crystal; space group; functional; density [g/cm³]; E_compound − E_competing phases [meV per atom]; cohesive energy [eV atom⁻¹]
Ba2Sr2BeO5 (barium strontium beryllium oxide); Cmcm; r²SCAN; 5.23; 81; 5.40